First-principles data

With r2SCAN, we obtain for the (110) surface of rutile TiO2 (space group P42/mnm, no. 136) (t_film = 16.2 Å) an EA of 5.58 eV. In experiments on TiO2 (rutile, P42/mnm), the electron affinity is 3.9 eV (approximate).
Calculations on the (100) surface of KGaF4 (space group I-4m2) (7.4 Å film) with PBEsol yield an EA of 3.59 eV.
With PBE+D3(BJ), we obtain for a sheet of BiSbSeTe2 (space group R3m, no. 160) (N = 2 layers) (remark: doubtful) an EA of 4.54 eV.
With PBE+SOC, we obtain for the (110) surface of zinc blende CdO (t_film = 10.8 Å) an EA of 4.91 eV.
Calculations on the (001) surface of diamond cubic Si (space group Fd-3m) (5.4 Å film, hydrogen-capped) with PW91 yield an EA of 3.42 eV.
Calculations on a sheet of Ga4In2Se3S3 (space group Cm, no. 8) (1L) with HSE06@PBE (remark: doubtful) yield an EA of 3.80 eV.
Calculations on the (11-20) surface of Ca2NI (space group R-3m, no. 166) (t_film = 5.6 Å) with PBEsol yield an EA of 2.56 eV.
Calculations on the (010) surface of TiZrPb2O6 (space group Amm2, no. 38) (t_film = 8.0 Å) with HSEsol yield an EA of 2.43 eV.